Calculated properties

Task: estimate the r2SCAN+rVV10 result for Sr4N2ICl in R-3m.
Answer: calculated min. direct gap 2.18 eV and bandgap calculated with spin–orbit coupling (SOC) 2.16 eV

Task: estimate the hybrid DFT (HSE06) result for C12H13N5O2S in P-1.
Answer: calculated band gap E_g 3.9 eV